Compound  Symmetry  Case  Method  Result
HfFeSi  Pnma  -  DFT-r2SCAN  formation energy -0.69 eV per atom
Zn2SnS4  I-42m, No. 121  (101) facet  DFT-r2SCAN  surface energy 0.38 J/m²